HSE06 run on substitutional fluorine impurity (F_O) in low-density (5.24 g cm⁻³) amorphous InGaZnO4, mean over 3 sites with 1 In + 1 Ga + 1 Zn around the replaced O (remark: a learned potential made the glass; not checked against measurements) finished: reaction energy of filling the O vacancy (negative if favourable) (from ½F2, charge 0 when empty and +1 when filled, Fermi level at the conduction band minimum) = -3.96 eV